First-principles data

When intergranular diffusion of C in fcc Rh along the (321)[1̄11] symmetric tilt CSL boundary (Σ7) is calculated with r2SCAN (remark: this method missed its lab check), the E_m(C_i) along [1̄11] is 0.60 eV and the E_m(C_i) along [14̄5] is 0.86 eV.